DFT results

T2-MgAl2C2, at 4 GPa | GW (G0W0@LDA) | calculated smallest direct gap: 3.888 eV